DFT results

| crystal | space group | system | theory | work function Φ [eV] | experiment |
|---|---|---|---|---|---|
| La$_2$Ir$_3$Ge$_5$ | Ibam, orthorhombic | (021) surface | r²SCAN | 3.98 | - |
| Sr$_3$AlGe$_2$ | Pnma, orthorhombic | (001) surface | r²SCAN | 3.09 | - |
| C40 TaSi2 | P6222 | (10-11) surface | r²SCAN | 4.66 | TaSi2 (P6222): work function 4.71 eV (298 K) |
| Ti4TaN4 | I4/m | (001) surface | LDA | 3.34 | - |
| ThOs$_2$Ge$_2$ | I4/mmm, tetragonal | (103) surface | r²SCAN | 4.41 | - |
| Fe$_3$Co$_4$ | I4/mmm, tetragonal | (112) surface | r²SCAN | 4.46 | - |
| Ti$_4$Rh$_3$ | R$\bar{3}$, rhombohedral | (14$\bar{5}$0) surface | r²SCAN | 4.27 | - |
| Chevrel phase InMo$_6$Se$_8$ | R$\bar{3}$, rhombohedral | (11$\bar{2}$0) surface | r²SCAN | 5.33 | - |